Computed values

[r2SCAN+rVV10] Fm-3m Co2FeAl(111) on Fm-3m Cu(111), fit 2: ideal work of separation (W_sep) = 3.43 J m⁻², d_min (film–substrate) = 2.28 Å, contact potential difference V_CPD = -0.982 eV
[r2SCAN+rVV10] tetragonal Sr4P2O(001) covered by fcc Cu(100) (remark: this method failed a lab check: work of separation): ideal work of separation (W_sep) = 1.38 J m⁻²
[a dielectric-dependent hybrid+SOC] β-Ga0.75Al1.25O3/β-Ga2O3, (−201) orientation, at the in-plane lattice constant of β-AlGaO3: conduction band offset ΔEc (positive if lower in β-Ga0.75Al1.25O3) = -1.08 eV, calculated bandgap of β-Ga0.75Al1.25O3 = 6.65 eV, calculated bandgap of β-Ga2O3 = 5.24 eV
[r2SCAN+rVV10 with HSE06 band edges] hexagonal BN(0001)/tetragonal RbAlF4(100) heterointerface: valence band offset ΔEv (positive if lower in RbAlF4) = 3.34 eV, conduction band offset ΔEc (positive if lower in RbAlF4) = -0.805 eV
[r2SCAN] AgCuGa2Se4 (space group I-4): volume = 23 Å3/atom
[r2SCAN+rVV10] α-Li3N(10-10) covered by orthorhombic CoGe2(110): d_min (film–substrate) = 1.90 Å, interfacial dipole = 2.65 eV
[r2SCAN+rVV10] fluorite CaF2(111) covered by cubic Rb2PtCl6(111): ideal work of separation (W_sep) = 0.327 J m⁻², d_min (film–substrate) = 2.68 Å, interfacial dipole = -0.379 eV
[r2SCAN] Co3Sc on amorphous ZrO2 (remark: a learned potential made the glass): vacuum work function of the electrode cleaved from the insulator = 3.38 eV, unrelaxed work of separation = 3.48 J m⁻²
[r2SCAN+rVV10] cubic Cu3VS4(110) covered by orthorhombic AlGaN2(100) [wurtzite (11-20)], lattice match 2: ideal work of separation (W_sep) = 1.02 J m⁻², d_min (film–substrate) = 1.90 Å, interfacial dipole = 0.361 eV
[r2SCAN+rVV10 with HSE06 band edges] cubic LiBr(100)/cubic ScNiSb(100) heterointerface: valence band offset ΔEv (positive if lower in ScNiSb) = -3.93 eV, conduction band offset ΔEc (positive if lower in ScNiSb) = 1.85 eV
[r2SCAN+rVV10 with HSE06 band edges] Fm-3m Pd(110) on Pnma Sb2S3(100) (remark: this method failed a lab check: a barrier's change between two metals on one substrate): electron injection barrier = 0.697 eV, hole injection barrier = 1.09 eV
[a dielectric-dependent hybrid+SOC] NaNbO3/Na0.5K0.5TaO3, (001) orientation, at the in-plane lattice constant of NdGaO3: valence band offset ΔEv (positive if lower in Na0.5K0.5TaO3) = 0.0789 eV, calculated bandgap of NaNbO3 = 3.54 eV, calculated bandgap of Na0.5K0.5TaO3 = 4.08 eV
[r2SCAN+rVV10] Fm-3m Au(100) on P4/nmm PbClF(001): d_min (film–substrate) = 2.80 Å, interfacial dipole = 0.321 eV
[r2SCAN+rVV10 with HSE06 band edges] InOCl on MoSi2N4 (remark: this method failed a lab check: barrier for holes): valence band offset ΔEv (positive if lower in InOCl) = 2.79 eV
[r2SCAN+rVV10] interface between Na(110) and rock salt-structured HfC(001): separation work = 0.900 J m⁻², adhesion work (no more than twice the surface energy of the metal) = 0.526 J m⁻², Young contact angle θY = 0 °, interface spacing = 2.57 Å
[r2SCAN+rVV10 with HSE06 band edges] I41/amd YSi2(001) on Fm-3m ScN(100) (remark: this method failed a lab check: a barrier's change between two metals on one substrate): electron injection barrier = -0.0603 eV, hole injection barrier = 0.984 eV
[r2SCAN+rVV10] rhombohedral KPrO2(10-14) covered by orthorhombic Ca2Ge(001): ideal work of separation (W_sep) = 0.801 J m⁻², d_min (film–substrate) = 2.41 Å, interfacial dipole = 1.80 eV
[r2SCAN+rVV10] cubic LiCl(100) covered by trigonal Pr2O2S(01-11): ideal work of separation (W_sep) = 0.503 J m⁻², d_min (film–substrate) = 1.87 Å, interfacial dipole = -0.423 eV
[r2SCAN] brannerite-type ZnV2O6: crystallographic density Dx = 4.36 g/cm3, formation energy with respect to competing phases = 5 meV atom⁻¹, E_coh per atom = 5.43 eV per atom [experiment: ZnV2O6 (C2): density 4.38 g/cm³ (single crystal, X-ray density)]
[r2SCAN+rVV10 with HSE06 band edges] δ-ZnCl2(010)/cubic BaSnO3(110) heterointerface: valence band offset ΔEv (positive if lower in BaSnO3) = -0.565 eV, conduction band offset ΔEc (positive if lower in BaSnO3) = 2.42 eV
[r2SCAN+rVV10 with HSE06 band edges] hexagonal WS2(0001)/cubic Xe(111) heterointerface: valence band offset ΔEv (positive if lower in Xe) = 2.41 eV, conduction band offset ΔEc (positive if lower in Xe) = -3.05 eV
[r2SCAN+rVV10] hexagonal Ru(0001) covered by orthorhombic TiGe2(001), lattice match 4: ideal work of separation (W_sep) = 4.28 J m⁻², d_min (film–substrate) = 2.43 Å, contact potential difference V_CPD = -0.774 eV
[r2SCAN+rVV10 with HSE06 band edges] P63/mmc Al5C3N(0001) on F-43m InP(110): valence band offset ΔEv (positive if lower in InP) = 0.0139 eV, conduction band offset ΔEc (positive if lower in InP) = 0.933 eV
[r2SCAN+rVV10 with HSE06 band edges] P4/nmm AgLaOS(001) on F-43m BP(100): valence band offset ΔEv (positive if lower in BP) = -0.232 eV, conduction band offset ΔEc (positive if lower in BP) = 0.211 eV